Simulation summary

a single Al adatom on Al(111) with Ga in a quarter of its top layer by RPBE (remark: the same calculation in r2SCAN+rVV10 missed its lab check on metal adatoms; the added element's arrangement is assumed) -> adsorption energy relative to the free atom (negative = bound) -2.482 eV
Br elimination from adsorbed SiBr$_{3}$N(CH$_{3}$)$_{2}$ to adsorbed SiBr$_{2}$N(CH$_{3}$)$_{2}$ on Si-terminated ZrSi$_{2}$(021) (lattice axes c < a < b) by harmonic transition-state theory on r2SCAN+rVV10//rev-vdW-DF2 (remark: the same calculation in rev-vdW-DF2 missed its lab check on barriers) -> log10(k$_{1}$/s⁻¹), forward step, T = 200 °C 8.3, log10(k$_{1}$/s⁻¹), forward step, T = 300 °C 9.0, log10(k$_{1}$/s⁻¹), forward step, T = 400 °C 9.5, log10 of the site-normalized backward rate constant in s⁻¹ at unit coverages, 300 °C -6.6, reactive sticking coefficient at 300 °C (log10) -2.8
4H-silicon carbide, complex of As on the Si site and Cl on the C site, 4H polytype, charge +1, spin 1/2, on the hexagonal site of C and the hexagonal site of Si, about Cs symmetry, nucleus: Si with 3 C at 1.83 Å and 1 Cl at 2.45 Å, with the most spin by HSE06 hybrid DFT -> spin density integrated over the atom's Voronoi cell 0.302 electrons, integrated s spin density inside the atomic PAW sphere 0.013 electrons, atomic p spin population ρ$_{p}$ (PAW sphere) 0.127 electrons, integrated d spin density inside the atomic PAW sphere 0.013 electrons
non-crystalline Si$_{2}$N$_{2}$O with 1.7 NH$_{2}$, 3.4 OH and 3.4 NH terminations per nm², surface O atom (bonded to H and Si, and to Al of the adsorbate; donating an H bond to O; 1.3 Å below the adsorbate-free surface's top heavy atom) beside intact adsorbed AlMe2Cl, adsorption density 0.85 nm⁻² by PBEsol ΔSCF on r2SCAN+rVV10 geometries (remark: its lab check passed, but had no case like this; one small patch, and a learned potential made the glass; the surface is metastable, as it has a lower form) -> O 1s core-level binding energy (CLBE, from the surface's pre-adsorption vacuum level, aligned to one measured peak) 537.72 eV, O 1s binding energy shift relative to the substrate peak 1.37 eV
Zr$_{2}$Al$_{2}$O$_{7}$ (amorphous), reaction Al-O + HCl → Al-Cl + H-O of one molecule with one Al-O bond, attack on Al in one AlO5 unit, breaking a representative 2.08 Å bond to O with 2 Al and 2 Zr neighbors at 91°, 94° and 109° to that bond by r2SCAN+rVV10 (remark: a learned potential made the glass; other bonds change too; the molecule falls apart with no barrier) -> ZPE correction to the reaction energy (from the gas-phase molecule and pristine glass) 0.18 eV
monoclinic hafnium oxide, interstitial P atom, direction-averaged, q = +3, n$_{def}$ = 1e20 cm⁻³, carrier-phonon scattering not included by r2SCAN + T-matrix and Boltzmann transport (remark: this method missed its lab check on dopants that give free carriers; the defect's scattering is probably a little low; the host's anharmonic force constants fit less well than usual) -> lattice thermal conductivity at 300 K with a boundary scattering length of 20 nm 4.24 W m-1 K-1, lattice thermal conductivity at 300 K with a boundary scattering length of 100 nm 6.20 W m-1 K-1, lattice thermal conductivity at 300 K with a boundary scattering length of 1000 nm 8.58 W m-1 K-1
Si$_{3}$Ge (P-4m2) doped with nitrogen to 3.8×10²⁰ cm⁻³ (1.04% of the silicon sites), ordered alloy, supercell with periodic neutral dopants, site neighbouring 4 Si, lattice constants from r2SCAN for the undoped host, m site, no spin-orbit by r2SCAN meta-GGA (remark: not checked against measurements; another form is close in energy, and other methods may prefer it) -> spin magnetic moment per dopant atom 1 Bohr magnetons, magnetisation projected onto the N atom 0.06 Bohr magnetons, mag. moment on the atoms bonded to N 0.24 Bohr magnetons
amorphous gallium-zinc oxide (5:1 Ga:Zn), Ga atom (bonded to 4 O; 2.98 Å from the defect) at an O vacancy (charge +2; the missing O was bonded to 3 Ga; nearest metals Ga at 1.9 Å, Ga at 2.6 Å, Ga at 2.8 Å, Ga at 3.0 Å and Ga at 3.0 Å) by LAK on r2SCAN geometries (remark: such values missed their lab check; a learned potential made the glass; includes a lasting rearrangement of the glass) -> gallium-71 quadrupolar coupling C_Q 18.4 MHz
reaction AlH3(N(CH3)3)* → AlH3* + N(CH3)3* on Al-terminated Al3Ta(110) precovered with 15.1 F per nm², periodic surface cell of 1.4 square nanometres by harmonic transition-state theory on rev-vdW-DF2 (remark: this method missed its lab check on clean surfaces' barriers; the layer has a lower arrangement that the search missed; the surface itself rearranges; counts from the reactant's rearranged layer; the top may be too high, as its layer is in a higher form than the reactant's; the search may have missed a lower arrangement of the layer; may include a further rebuilding of the surface; any barrier to entering the layer is left out; only an estimate, as no saddle converged; may be too fast, as any rise to the separated fragments isn't counted) -> log10 of the reactive sticking coefficient at 300 °C, neglecting site blocking by the layer -0.2
non-crystalline In–Ga–Zn oxide with [In]:[Ga]:[Zn] = 1:1:2, O atom (bonded to 1 In, 1 Ga and 1 Zn; 3.01 Å from the defect) at an O vacancy holding one H (charge -1; as H on metal; the missing O was bonded to 1 In, 1 Ga and 1 Zn; nearest metals Ga at 1.7 Å, In at 2.2 Å, Zn at 2.4 Å, Zn at 3.1 Å and Zn at 3.2 Å) by r2SCAN meta-GGA (remark: not checked against measurements; a learned potential made the glass; it may ionize in a larger cell; metals trap two of the electrons, and in HSE06 such forms are almost never as stable as charge +1; without the cell's charged background, about 0.2 eV higher per unit of positive charge; with the core hole its sign may differ) -> initial-state ΔBE(O 1s) vs. the O mean in the defect-free film -0.43 eV, initial-state ΔBE(O 1s) vs. the same atom without the defect -0.17 eV
reaction Al(CH3CH(CH2)CH3)I* → Al(CH3CH(CH2)CH3)* + I* on Al/Cu-terminated θ-CuAl2(101) by harmonic transition-state theory on RPBE//rev-vdW-DF2 -> log10(k$_{1}$/s⁻¹), forward step, T = 200 °C 9.3, log10(k$_{1}$/s⁻¹), forward step, T = 300 °C 9.9, log10(k$_{1}$/s⁻¹), forward step, T = 400 °C 10.3, log10 of the site-normalized backward rate constant in s⁻¹ at unit coverages, 300 °C 7.7
bixbyite indium oxide [Ia$\bar{3}$, cubic], complex of Hf on the In site and Mg on the In site, charge +1, spin 1/2, on the In site with 6 O at a mean 2.18 Å and the In site with 6 O at a mean 2.19 Å, about C1 symmetry, nucleus: In with 6 O at 2.12 to 2.32 Å, 4.82 Å from the atom with the most spin by DD-PBE0 on HSE06 geometries (remark: the isotropic part lacks core polarization) -> ¹¹⁵In isotropic hyperfine constant -56.3 MHz, ¹¹⁵In dipolar hyperfine coupling T (A∥ = A$_{iso}$ + 2T) 1.54 MHz
cristobalite-like germanium diselenide [I$\bar{4}$2d, tetragonal], Bi on the Se site by DD-RSH-CAM (remark: this method missed its lab check on levels) -> no-phonon line energy for hole trapping by the defect in charge state -1 1.99 eV, relaxation energy for hole capture in charge state -1 0.22 eV, mean phonon energy E$_{ph}$ for capture of a hole by the -1 charge state 24 meV, lower bound on the Huang–Rhys factor S for hole capture in charge state -1 9.2, ΔE$_{b}$ (classical, nonradiative hole capture, q = -1) 3.57 eV, peak photon energy emitted if hole capture by the -1 charge state is radiative 1.77 eV
SiBrI$_{2}$_ads → SiI$_{2}$_ads + Br_ads on silicon-terminated Mo$_{5}$Si$_{3}$(110) by rev-vdW-DF2 (remark: this method missed its lab check; further bonds break past the saddle) -> reaction barrier measured from the adsorbed reactant 0.11 eV
ruthenium (Ru) [Fm$\bar{3}$m, cubic], [100] compression with full transverse and shear relaxation by r2SCAN meta-GGA (remark: run without spin, though a magnetic state lies lower at the highest stress; past the first instability in r2SCAN) -> interatomic distance of the Ru-Ru neighbours stretched most by the load at 10% strain in compression 2.779 Å, interatomic distance of the Ru-Ru neighbours stretched most by the load at 12% strain in compression 2.807 Å, interatomic distance of the Ru-Ru neighbours stretched most by the load at 14% strain in compression 2.843 Å, interatomic distance of the Ru-Ru neighbours stretched most by the load at 14.5% strain in compression 2.854 Å, interatomic distance of the Ru-Ru neighbours stretched most by the load at 15% strain in compression 2.863 Å, interatomic distance of the Ru-Ru neighbours stretched most by the load at 15.5% strain in compression 2.873 Å
NiGa [Pm-3m], (111) surface, 16.6 Å slab, with a stepped cut in a cell of 4.07 × 7.05 Å by r2SCAN meta-GGA -> electron work function 4.65 eV
A-lanthanum oxide, complex of F on the O site and Ge on the La site, most favourable atomic arrangement for each defect charge by DD-r2SCAN (remark: its two charges lie on unlike sites or axes; not checked against measurements) -> (0/2+) defect level above the top of the valence band 3.89 eV, dε(+2/0)/dP, referenced to the VBM 10 meV/GPa, pressure coefficient of the (+2/0) transition level relative to the conduction band, as depth below the CBM -7 meV/GPa
Nb4N3 [I4/mmm], dissolved Sc, rich limits set by the pure elements or spontaneous vacancies, ignoring other compounds by RPBE on r2SCAN geometries (remark: the same calculation in r2SCAN missed its lab check) -> equilibrium E$_{a}$ for Nb-vacancy-assisted diffusion from the ground-state site, Nb-rich 4.72 eV, Q (V_Nb mechanism, equilibrium, N-rich, from the most stable site) 3.35 eV
m-HfO$_{2}$ (space group P21/c) with substitutional Al at 6.25% of cation sites and H at 3.12% of anion sites, zero stress, one Hf$_{30}$Al$_{2}$O$_{62}$H$_{2}$ special quasirandom structure (SQS) by HSE06 hybrid DFT (remark: not checked against measurements) -> direction-averaged optical permittivity 4.22
gas-phase dissociative electron attachment e⁻ + MgCp2(NH3) → MgCp(NH3)⁻ (as loosely held pieces) + Cp by PBE0-D3(BJ)//ωB97X-D3(BJ) (remark: not checked against measurements) -> thermochemical threshold E$_{th}$(0 K) 2.54 eV
wet acid-etch step hydrolysing the Hf-O bond of HfF$_{3}$-OSi(OH)$_{3}$, a cluster model of Hf silicate, with H$_{3}$O⁺ in water, hydrolysis reaction, 3 additional explicit waters, etchant concentration 1 mol/L by B3LYP-D4/C-PCM (remark: this method missed its lab check; B3LYP-D4 and ωB97M-V disagree, so the saddle may be misplaced; the metal has fewer neighbors than in many solids, so may react far more easily than its film; the metal may hold too few waters; ωB97M-V's barriers on metals are below measured ones; forms with a further bridge, which can be much lower, were left out) -> ΔG(lower → upper point) at T = 25 °C using the barrier-determining pair from ωB97M-V 47.5 kJ/mol
IGZO (InGaZnO$_{4}$) [P2/m, monoclinic], complex of Sn on the Ga site and a vacancy on the In sublattice, with an ordered cation distribution, In sublattice site surrounded by 6 O at 2.19 Å on average, net spin moment 1 μB when the charge is -1 and 0 μB when it is -2 by r2SCAN meta-GGA (remark: the same atoms are lower as another defect; such energies were too low in their lab check) -> classical (Franck-Condon) emission energy for radiative electron capture at charge -1 0.93 eV, Franck-Condon photoionization energy for electron release from charge -2 1.68 eV, classical (Franck-Condon) emission energy for radiative hole capture at charge -2 0.11 eV, E$_{opt}$ (vertical), hole photoionization to the valence band from charge -1 0.86 eV
magnesium aluminate spinel [Fd$\bar{3}$m, cubic], Zr on the Mg site by r2SCAN meta-GGA -> distance between Zr and its nearest neighbor O in the +1 charge state 2.03 Å, distance of the Zr atom from the lattice site, charge +1 0.05 Å, distance between Zr and its nearest neighbor O in the 0 charge state 2.06 Å, distance of the Zr atom from the lattice site, charge 0 0.17 Å
non-crystalline In–Ga–Zn oxide with [In]:[Ga]:[Zn] = 2:1:1, O atom (bonded to 2 In, 1 Ga and 1 Zn; 3.38 Å from the defect) at an O vacancy with one H 2.6 Å away (charge -1; as H on metal; the missing O was bonded to 1 In, 1 Ga and 2 Zn; the metals nearest to the vacant site are Ga at 1.6 Å, In at 1.7 Å, Zn at 2.2 Å, Zn at 2.3 Å and Zn at 3.6 Å) by r2SCAN meta-GGA (remark: not checked against measurements; a learned potential made the glass; metals trap two of the electrons, and in HSE06 such forms are almost never as stable as charge +1; without the cell's charged background, about 0.2 eV higher per unit of positive charge; with the core hole its sign may differ) -> initial-state ΔBE(O 1s) vs. the O mean in the defect-free film 0.32 eV, initial-state ΔBE(O 1s) vs. the same atom without the defect -0.05 eV
ScAl [Pm-3m], Bi migration by the vacancy mechanism, starting from Bi on Sc's site and a vacancy of Sc, whose lowest pair has Bi moved to Al's site, rich limits set by the pure elements or spontaneous vacancies, ignoring other compounds by optB86b-vdW on r2SCAN geometries (remark: the same calculation in r2SCAN missed its lab check; the whole cell distorts, so it may depend on the cell's size; may not be converged with the cell's size; an upper bound; diffusion in real samples may be far faster) -> activation energy of diffusion with equilibrium vacancies, Sc-rich 2.04 eV, activation energy of diffusion with equilibrium vacancies, Al-rich 1.09 eV
a 5-atom Fe cluster on α-cristobalite SiO2(101) with 4.9 F per nm² by r2SCAN+rVV10 (remark: this method missed its lab check; reactions weren't searched for, so a lower one may exist) -> relative energy of the surface-bond-cleaving geometry versus the lowest-lying intact geometry -0.50 eV
Ru$_{2}$Al$_{3}$ [I4/mmm, tetragonal], helium trapped by the aluminum vacancy, minimum-energy site among the crystallographically distinct Al positions by r2SCAN+rVV10 on rescaled r2SCAN geometries (remark: not checked against measurements) -> log10 of the vacancy-to-host-atom ratio at which half of the helium is trapped at 100 °C -36.4, log10 of the vacancy-to-host-atom ratio at which half of the helium is trapped at 400 °C -20.4, log10 of the vacancy-to-host-atom ratio at which half of the helium is trapped at 800 °C -13.0
elementary step SiCl$_{3}$I* → SiCl$_{3}$* + I* at the Si/Ti-terminated (0001) surface of Ti$_{5}$Si$_{3}$ by harmonic transition-state theory on optB88-vdW//rev-vdW-DF2 (remark: the same calculation in rev-vdW-DF2 missed its lab check on barriers; the program warned about an electronic state; it probably has a faster way to split) -> log10(k$_{1}$/s⁻¹), forward step, T = 200 °C 9.8, log10(k$_{1}$/s⁻¹), forward step, T = 300 °C 10.3, log10(k$_{1}$/s⁻¹), forward step, T = 400 °C 10.6, log10 of the site-normalized backward rate constant in s⁻¹ at unit coverages, 300 °C -10.2, reactive sticking coefficient at 300 °C (log10) 0.0
reaction Mo(CH2CHCH2)Cp(CO)2(g) + 14/3 O3(g) → Mo(s) + 6 CO2(g) + 4 CO(g) + 5 H2(g) by ωB97M-V with measured sublimation enthalpies (remark: this method missed its lab check) -> ΔH_298K for the reaction -36.05 eV
cubic yttrium oxide, complex of Al on the Y site and a native O interstitial, charge -2, on the Y site with 6 O at 2.25 to 2.33 Å, atom: O with 1 Al at 1.75 Å and 3 Y at 2.21 to 2.22 Å, part of the defect by PBEsol ΔSCF on r2SCAN geometries (remark: such values missed their lab check) -> ΔE$_{B}$(O 1s) relative to the perfect crystal -0.63 eV
otherwise Cl-terminated Si(001)-2×1, band of the symmetric Si-Cl stretch of Cl bonded to Si (mixed with the Si-Si stretch of SiH bonded to two Cl and Si; one mode per cell) at the reacting site after the step SiHCl3(g) → SiHCl2* + Cl* (at the two atoms of one dimer (bare Si and bare Si)), slab model with a cell area of 2.4 nm² by r2SCAN+rVV10 (remark: not checked against measurements; the product may have lower forms) -> infrared band strength per cell for out-of-plane polarisation 32 km/mol
(10$\bar{1}$4) facet of NiCl$_{2}$, reaction Ni* + 2 Cl* + 2 Hacnac(g) → Ni vacancy + Ni(acnac)2(g) + 2 HCl(g) (acnac = 4-iminopent-2-en-2-olate) at a top Ni atom (originally bonded to 5 Cl), in-plane supercell area: 1.44 nm2 by ωB97M-V//r2SCAN+rVV10 (remark: r2SCAN+rVV10 missed its lab check on which materials etch) -> energy change of the overall reaction per etched atom 2.71 eV